Calculated properties

| Crystal | Symmetry | Functional | Result |
|---|---|---|---|
| LaMgPd4 | No. 216 | DFT (r2SCAN) | ε′(633 nm) 2.2; ε″(633 nm) 21 |
| La2GeI2 | No. 164 | r2SCAN+rVV10 | energy above the ground-state hull 0.0 meV/atom; cohesive energy 4.57 eV/atom; ρ_calc 5.33 g/cm3; formation energy with SOC -1.481 eV/atom |